Calculated properties

1. isolated Ru atom adsorbed on the clean α-Al2O3(0001) surface: r2SCAN+rVV10 (remark: functionals disagree on its spin) distance to the closest O atom at the energetically most favorable site 2.20 Å, vertical distance above the outermost atom of the clean surface, at the minimum-energy site 1.66 Å, Bader charge at the most stable site 0.02 e, adatom local spin magnetic moment, magnitude, by Hirshfeld analysis at the energetically most favourable site 3.57 μ_B
2. individual Rh adatom on Rh(111) with a 25% monolayer coverage of O: PBEsol (remark: the added element's arrangement is assumed) distance to the closest O atom at the energetically most favorable site 1.97 Å, vertical distance above the outermost atom of the clean surface, at the minimum-energy site 0.66 Å, Bader charge at the most stable site 0.57 e, adatom local spin magnetic moment, magnitude, by Hirshfeld analysis at the energetically most favourable site 0.00 μ_B